DFT results

rVV10 predicts that Ca substituting for Ti in ZrTiSe4 (space group P2/m) (1 in 4) has a density of states N(E) averaged over approximately E<sub>F</sub> ± 0.4 eV of 0.338 states/eV per atom.
GGA-PBEsol gives a neutral vacant P site (Va<sub>P</sub>) (site 8 of 8) in ordered In<sub>0.125</sub>Ga<sub>0.375</sub>Al<sub>0.5</sub>P (space group No. 160) (48-atom cell, from the pure elements) an energy of formation of 2.07 eV.
PBEsol+DMFT predicts that a substitutional Cl impurity at the C site (Cl<sub>C</sub>) in Ni<sub>3</sub>C (trinickel carbide) (space group No. 167) (25% Cl) has a largest long-lived d-shell local moment in the paramagnetic state of 0.090 μ_B and an instantaneous d-shell moment (maximum over sites) of 1.053 μ_B.
HSE gives a neutral vacant Ga site (Va<sub>Ga</sub>) (10-fold site) in SrAg<sub>3</sub>Ga<sub>9</sub> (space group No. 2) (26-atom cell, from the pure elements) (remark: doubtful: it includes the strain energy of another functional's geometry) an energy of formation of -0.39 eV.
GGA-PBEsol gives a neutral vacant F site (Va<sub>F</sub>) in WPO<sub>4</sub>F (space group No. 15) (28-atom cell, from the pure elements) an energy of formation of 1.92 eV.
WC gives TiCr6P4 (space group P-6m2) a density of states N(E) averaged over approximately E<sub>F</sub> ± 0.4 eV of 1.041 states/eV per atom.
r²SCAN predicts that Ba4AuAg2 (space group C2/m) has a cell parameter a of 17.22 Å, a lattice parameter b of 4.887 Å, a lattice parameter c of 7.123 Å, a ρ<sub>calc</sub> of 5.452 g/cm³, an average nearest-neighbour interatomic distance of 3.180 Å and a lattice parameter β (conventional cell) of 102.1 deg.
r²SCAN predicts that Pt substituting for Ir in IrRhNi2 (space group I-4m2) (1 in 9) has a cell parameter a of 3.625 Å, a lattice parameter c of 7.474 Å, a mean distance between the dopant and its 12 nearest neighbours of 2.610 Å and a per-atom volume change ΔV/V<sub>0</sub> of 0.282 %.